First-principles data

compound  system  functional  remark  ΔE_seg (L9 → L3, trough site between dimer rows), <0 favourable [eV]  segregation energy from layer 9 to layer 3 (beneath a dimer row), negative if favorable [eV]  ΔE(9→4) between dimer rows, negative when favorable [eV]  E(layer 4, under a dimer row) − E(layer 9) [eV]  segregation energy from the ninth to the sixth atomic layer, negative if favourable [eV]
Br-covered Si(001)-2×1  neutral N atom on Si's site, 2.36 nm² cell  RPBE//r2SCAN+rVV10  r2SCAN+rVV10 missed its lab check; includes a rearrangement of the surface  0.17  -0.37  0.15  -0.27  0.01